We ran DFT-PBEsol on AlBAs$_{2}$ [R3m, rhombohedral] (-1% uniaxial deformation along [1$\bar{1}$00]) (remark: without LO-TO splitting) and found that its highest zone-center phonon frequency is 632 cm-1.

We ran DFT-PBEsol on Sr4SbPBr2 [I-4m2] (at 1 GPa) (remark: without LO-TO splitting) and found that its highest zone-center phonon frequency is 254 cm-1.